Calculated properties

crystal & symmetry & method & elastic shear modulus [GPa] & Young modulus [GPa] & Poisson's ratio ν & density [g cm⁻³] & bulk modulus (K) [GPa] & universal elastic anisotropy index \\
\hline
hexagonal Sr$_{3}$IrN$_{3}$ & P6$_{3}$/m & r2SCAN meta-GGA & 39.9 & 101 & 0.27 & 6.08 & 73.2 & 0.11 \\